Computed values

compound; space group; functional; remark; maximum zone-center phonon frequency (no LO-TO splitting) [1/cm]
LiPb; #227; optB86b-vdW; without LO-TO splitting; 213